Calculations on the Pt_Si–O_i center in diamond cubic Si (Fd-3m, cubic) (charge +1, spin 1/2, about Cs symmetry, nucleus: Si with 3 Si at 2.36 to 2.39 Å and 1 Pt at 2.37 Å, 2.37 Å from the atom with the most spin, mean of 2 alike) with r2SCAN on HSE06 geometries (remark: probably depends on the cell's size; the isotropic part lacks core polarization) yield an isotropic ²⁹Si hyperfine coupling a of -14.0 MHz and an axial ²⁹Si hyperfine coupling b (A∥ = a + 2b) of -8.00 MHz.
Calculations on the N_C–V_Si center in 3C-SiC (3C polytype, charge 0, spin 3/2, about C3v symmetry, nucleus: Si with 4 C at 1.88 to 1.89 Å, 4.61 Å from the atom with the most spin, mean of 6 alike) with HSE06 (remark: a state with opposed spins is lower; not HSE06's ground state; the isotropic part lacks core polarization) yield an isotropic ²⁹Si hyperfine coupling a of -2.09 MHz and an axial ²⁹Si hyperfine coupling b (A∥ = a + 2b) of -0.42 MHz.